| crystal | symmetry | case | functional | result |
|---|---|---|---|---|
| B2 ruthenium monoaluminide | - | - | r2SCAN+SOC | mean density of states in a window of roughly ±0.2 eV centred on E_F 0.749 states/eV per atom; average band velocity magnitude at E_F 5.748 10⁵ m/s |
| Si5C3 | Amm2 | at 8 GPa | TM | mean density of states in a window of roughly ±0.2 eV centred on E_F 0.273 states/eV per atom |
| AgGaPdPt | I4/mmm | (001) biaxial strain, ε_∥ = +2%, ε_⊥ = 0 | vdW-DF-cx | mean density of states in a window of roughly ±0.2 eV centred on E_F 0.300 states/eV per atom |
| Lu2N | R-3m | - | optB88-vdW | mean density of states in a window of roughly ±0.2 eV centred on E_F 0.610 states/eV per atom; average band velocity magnitude at E_F 3.732 10⁵ m/s; orientationally averaged unscreened plasma frequency 3.829 eV; unscreened plasma energy in the basal plane 4.348 eV; free-carrier plasma energy in the c direction 2.483 eV; ⟨ρλ⟩ (orientational average) 13.97 10⁻¹⁶ Ω m² |
| MoAs | P-6m2 | -2% uniaxial strain along [0001] | HSE06 | mean density of states in a window of roughly ±0.2 eV centred on E_F 0.354 states/eV per atom; average band velocity magnitude at E_F 6.588 10⁵ m/s |
| Mo2Si | P4/nmm | on the lattice of Ti2Si | LDA | mean density of states in a window of roughly ±0.2 eV centred on E_F 0.716 states/eV per atom |
| CuNi | Amm2 | with the lattice vectors of RhCu | r²SCAN | mean density of states in a window of roughly ±0.2 eV centred on E_F 1.038 states/eV per atom; spin polarization near the Fermi level -63.24 %; largest local spin magnetic moment μ_spin 0.643 μ_B; orientationally averaged unscreened plasma frequency 5.030 eV; ⟨ρλ⟩ (orientational average) 9.648 10⁻¹⁶ Ω m² |
| Ag2CaIn | Fm-3m | under an applied pressure of 4.5 GPa | N12-SX | mean density of states in a window of roughly ±0.2 eV centred on E_F 0.328 states/eV per atom; average band velocity magnitude at E_F 9.921 10⁵ m/s |
| S6SnTaZr | P3m1 | under an applied pressure of 1 GPa | r2SCAN+rVV10 | mean density of states in a window of roughly ±0.2 eV centred on E_F 0.274 states/eV per atom |
| NbRu2Pt | P4/mmm | - | PBEsol | mean density of states in a window of roughly ±0.2 eV centred on E_F 0.792 states/eV per atom; average band velocity magnitude at E_F 4.581 10⁵ m/s; Voigt–Reuss–Hill shear modulus 173.3 GPa; modulus of elasticity (Hill average) 435.9 GPa; second-order elastic constant C11 474.4 GPa; second-order elastic constant C12 199.3 GPa |
| C4Hf3W | Pm-3m | - | PBEsol | mean density of states in a window of roughly ±0.2 eV centred on E_F 0.296 states/eV per atom; Voigt–Reuss–Hill shear modulus 202.0 GPa; modulus of elasticity (Hill average) 490.6 GPa; second-order elastic constant C11 605.3 GPa; second-order elastic constant C12 127.2 GPa; second-order elastic constant C44 180.4 GPa |
| NiPt3 | Pm-3m | on the lattice of TaPt3 | HSE06 | mean density of states in a window of roughly ±0.2 eV centred on E_F 0.722 states/eV per atom; largest local spin magnetic moment μ_spin 1.377 μ_B |
| Pd4W | I4/m | - | r²SCAN | mean density of states in a window of roughly ±0.2 eV centred on E_F 0.701 states/eV per atom; orientationally averaged unscreened plasma frequency 3.928 eV; unscreened plasma energy in the basal plane 3.713 eV; free-carrier plasma energy in the c direction 4.324 eV; ⟨ρλ⟩ (orientational average) 11.82 10⁻¹⁶ Ω m²; ρλ perpendicular to the c-axis 12.70 10⁻¹⁶ Ω m² |
| AgZn2Zr | Fm-3m | - | rSCAN | mean density of states in a window of roughly ±0.2 eV centred on E_F 0.431 states/eV per atom; average band velocity magnitude at E_F 5.351 10⁵ m/s |
| AuCaLi | Imm2 | with the lattice vectors of CaAuAg | LAK | mean density of states in a window of roughly ±0.2 eV centred on E_F 0.426 states/eV per atom |
| ZnLaPt2Al2 | P-3m1 | - | LDA | mean density of states in a window of roughly ±0.2 eV centred on E_F 0.496 states/eV per atom |
| GaGeMo4 | P4/mmm | - | rSCAN | mean density of states in a window of roughly ±0.2 eV centred on E_F 0.679 states/eV per atom |
| CNTiV | R3m | under an applied pressure of 5 GPa | AM05 | mean density of states in a window of roughly ±0.2 eV centred on E_F 0.400 states/eV per atom; average band velocity magnitude at E_F 4.479 10⁵ m/s |
| Al3Pd2Sc3Si | P-62m | - | LDA | mean density of states in a window of roughly ±0.2 eV centred on E_F 0.434 states/eV per atom |
| AuGa2La3 | P4/mmm | (001) biaxial strain, ε_∥ = -2.25%, ε_⊥ = 0 | PBEsol | mean density of states in a window of roughly ±0.2 eV centred on E_F 0.821 states/eV per atom; ΔE vs. the undeformed cell 11.60 meV atom⁻¹; mean in-plane stress σ_∥ (positive = tensile) -3.381 GPa |
| SrMgAu2 | P4/mmm | on the lattice of CaMgAu2 | LDA | mean density of states in a window of roughly ±0.2 eV centred on E_F 0.440 states/eV per atom |
| AsBeLi | P63/mmc | - | WC | mean density of states in a window of roughly ±0.2 eV centred on E_F 0.120 states/eV per atom |
| GaScSiZn | Pmmm | - | PBEsol | mean density of states in a window of roughly ±0.2 eV centred on E_F 0.388 states/eV per atom; average band velocity magnitude at E_F 6.624 10⁵ m/s; Voigt–Reuss–Hill shear modulus 49.82 GPa; modulus of elasticity (Hill average) 127.1 GPa; orientationally averaged unscreened plasma frequency 6.770 eV; ⟨ρλ⟩ (orientational average) 9.436 10⁻¹⁶ Ω m² |
| TaZr2W3C3 | P3m1 | - | HSE06 | mean density of states in a window of roughly ±0.2 eV centred on E_F 0.345 states/eV per atom |
| Ag2AuZr | Pmm2 | - | MS2 | mean density of states in a window of roughly ±0.2 eV centred on E_F 0.604 states/eV per atom; average band velocity magnitude at E_F 4.680 10⁵ m/s |
| HfSe2SnTe2 | P-3m1 | - | r2SCAN+rVV10 | mean density of states in a window of roughly ±0.2 eV centred on E_F 0.235 states/eV per atom |
| Co3NPt | Pm-3m | (001) biaxial strain, ε_∥ = +2%, ε_⊥ = 0 | r2SCAN+rVV10 | mean density of states in a window of roughly ±0.2 eV centred on E_F 0.756 states/eV per atom; spin polarization near the Fermi level -78.82 %; largest local spin magnetic moment μ_spin 1.833 μ_B |
| C2NbTiW2 | Pm | - | HSE06 | mean density of states in a window of roughly ±0.2 eV centred on E_F 0.289 states/eV per atom |
| Ga2PtRhTi2 | P-6m2 | - | r2SCAN+SOC | mean density of states in a window of roughly ±0.2 eV centred on E_F 0.567 states/eV per atom |
| ZrIr2As2 | I4/mmm | on the lattice of ZrCo2As2 | LDA | mean density of states in a window of roughly ±0.2 eV centred on E_F 0.695 states/eV per atom |
| χ-Co3W | - | -3% [0001] uniaxial strain | WC | mean density of states in a window of roughly ±0.2 eV centred on E_F 0.983 states/eV per atom; largest local spin magnetic moment μ_spin 0.000 μ_B |
| MgHfRuRh | F-43m | - | rSCAN | mean density of states in a window of roughly ±0.2 eV centred on E_F 0.530 states/eV per atom; average band velocity magnitude at E_F 5.899 10⁵ m/s |